Calculated properties

Compound; Space group; Case; Functional; Remark; Density of states within about 0.4 eV of the Fermi level [states/eV per atom]
Ta10Ga6N; P-31m; point defect Cd(Ga), 1 in 12; HSE12s; doubtful: the average over energy may be far from the value at the Fermi level itself, and can even change the other way; 0.355
Mo3RuN4; P-6m2; Nb substituting for Mo (site 1 of 4), 5.56% Nb; r2SCAN+D3(BJ); doubtful: the cells may differ in a second way, such as a distortion that only some of them made, so their differences needn't come from the stated change; 0.518